compound	space group	case	functional	remark	result
Si$_{3}$Ge (space group P-4m2) in which Ga replaces 1.04% of the Si atoms (3.8×10²⁰ cm⁻³)	-	ordered alloy, periodic array of neutral dopants, site beside 2 Si and 2 Ge, at the undoped r2SCAN lattice, site symmetry mm2, no spin-orbit coupling	TASK on r²SCAN geometries	the same calculation in HSE06 missed its lab check; another form is close in energy, and other methods may prefer it	calculated hole-induced band gap change in the pristine host (jellium model, equal carrier density) 0.008 eV; hole optical effective mass (undoped host, same hole concentration, jellium background) 0.295 m₀; bare plasma frequency ω$_{p}$ of the pristine host at equal hole density in a uniform neutralising background 1.33 eV
a-In-Ga-O (cation ratio In:Ga = 1:1)	-	Ga atom (neighbours O at 1.86, 1.93, 1.93, 1.94 and 2.01 Å; nearest metal In at 2.98 Å), defect-free, quenched sample 2	r2SCAN meta-GGA	not checked against measurements; a learned potential made the glass	Ga 1s binding energy shift in the initial-state approximation, relative to the Ga mean in the pristine film -0.35 eV
silicon-rich hydrogenated amorphous silicon nitride (SiN:H) with 13% H (modelled as Si52N56H16)	-	reaction Si-Si + HF → Si-F + H-Si of one molecule with one Si-Si bond, at one 2.56 Å bond picked for a low transition state, with the attacked Si bonded to 1 H, 2 N and 1 Si, and the leaving Si to 1 N and 3 Si at angles of 89°, 118° and 126° to the bond, with the molecule beside it, before it reacts	r²SCAN+rVV10	the glass is a bond-switching model	distance between the attacked and leaving Si atoms 2.56 Å; Si(attacked)–F(molecule) distance 3.92 Å; distance between the attacking molecule's fluorine and the transferring hydrogen 0.98 Å; distance d(Si–H) between the leaving and transferred atoms 3.96 Å
tungsten monocarbide	P$\bar{6}$m2	suspended (0001)-oriented film, 4.97 nm in thickness,, 35 atomic layers, both faces W-terminated, 300 K, current along [11-20]	PBEsol on rescaled r²SCAN geometries	not checked against measurements	ballistic conductance per unit width at E − E$_{F}$ = -0.2 eV 26.4 G₀/nm; ballistic conductance per unit width at E − E$_{F}$ = -0.1 eV 23.8 G₀/nm; ballistic conductance per unit width at E − E$_{F}$ = +0.1 eV 18.4 G₀/nm; ballistic conductance per unit width at E − E$_{F}$ = +0.2 eV 16.3 G₀/nm
bcc Mo Σ5 (310)[001] symmetrical tilt grain boundary containing P	-	interstitial, 6.37 solute atoms per nm²	PBEsol + Landauer transport	the same calculation in r2SCAN missed its lab check on pure metals' clean boundaries; the solute changed the boundary's structure; may not be converged	additional specific resistance due to the solute 0.531 fΩ m²; RA 1.17 fΩ m²; R̄ 59.7 %; areal Landauer conductance 0.5102 ×10¹⁵ S/m²
aqueous Ge-Ge bond oxidation with H$_{2}$O$_{2}$ as the oxidant in the GeH(SiH$_{3}$)$_{2}$-GeH$_{3}$ cluster used to model SiGe	-	3 further explicit waters, etchant at 1 mol/L, one-step oxidation	r²SCAN-D4/SMD//B3LYP-D4	this method missed its lab check; B3LYP-D4 and ωB97M-V disagree, so the saddle may be misplaced; ωB97M-V's barriers for Ge and SiGe are far above those from measured etch rates	largest free energy barrier at 25 °C measured from the reactants or any preceding minimum 115.7 kJ/mol; log10 of the per-bond transition state theory rate in s⁻¹ at 25 °C in 1 M etchant -7.5
gas-phase ion-pair formation e⁻ + CH3CO → CMe⁺ + O⁻ + e⁻	-	parent molecule: acetyl radical	CCSD(T)//ωB97X-D3(BJ)	not checked against measurements	thermochemical threshold at 0 K 14.80 eV
amorphous Al2O3 with 7.2 OH per nm²	-	reaction InMe3 → InC2H6* + CH3* (InMe3 = trimethylindium), 1.11 nm² cell	rev-vdW-DF2//r²SCAN+rVV10	r2SCAN+rVV10 missed its lab check on barriers; one patch of a glass that a learned potential made; the slab has a lower form	transition-state energy relative to the separated reactants -0.71 eV
alpha-Al$_{3}$Y	-	-	TASK	not checked against measurements	resistivity–mean free path product for transport along a, constant-λ approximation 25.6 ×10⁻¹⁶ Ω m²; ρλ along the c axis at constant λ 10.9 ×10⁻¹⁶ Ω m²; (ρ₀λ)_avg, average over transport directions, constant mean free path 17.7 ×10⁻¹⁶ Ω m²
amorphous SiO2 with 4.1 OH per nm²	-	reaction O-H* + MoO2Cl2 → O-MoO2Cl* + HCl at a full inhibitor layer of butyl(dimethylamino)dimethylsilane (bound by SiMe2(nBu)(NMe2) + H* → SiC6H15* + C2H7N; 2.1 per nm²), 1.45 nm² cell	ωB97M-V//r²SCAN+rVV10	not checked against measurements; one patch of a glass that a learned potential made; the slab has a lower form	transition-state energy relative to the separated reactants 0.47 eV; activation energy from the adsorbed state 1.03 eV; reaction energy to the adsorbed products, relative to the separated reactants 0.06 eV; ΔE$_{r}$ for non-interacting reactants going to non-interacting products 0.02 eV
Cl impurity at the fcc-Cu Σ13(320)[001] STGB	-	substituting for Cu 1.0 Å from the boundary plane, one solute atom per 0.69 nm²	r2SCAN meta-GGA	this method missed its lab check	impurity segregation energy with respect to the substitutional position in bulk Cu (negative = attractive) -1.00 eV
InGaZnO$_{4}$ (amorphous, bare surface)	-	surface Zn atom (bonded to 3 O, and to S of the adsorbate; 1.5 Å below the adsorbate-free surface's top heavy atom; one of 2 alike) beside reacted H2S (split into SH (on Zn) and H (on O)), coverage 0.86 per nm²	r²SCAN ΔSCF on r²SCAN+rVV10 geometries	its lab check passed, but had no case like this; one small patch, and a learned potential made the glass; other products may be lower	Zn 2p3/2 binding energy shift relative to the substrate peak 0.27 eV; Zn 2p3/2 BE shift from the substrate line (initial-state part only) 0.31 eV; final-state contribution to the Zn 2p3/2 core-level shift relative to the substrate peak -0.04 eV